Calculations on a surface W atom (bonded to H and 10 W, and to C and Si of the adsorbate; 0.1 Å above the adsorbate-free surface's top heavy atom) beside reacted SiMe2(NMe2)2 (split into C5H15N2Si (on W) and CH3 (on W)) on bare W(110) (coverage 0.88 per nm²) with r2SCAN on r2SCAN+rVV10 geometries (remark: other products may be lower) yield a Bader charge of W (ground state) of 0.11 e and a Bader charge of W (with the core hole, counting its charge) of -0.49 e.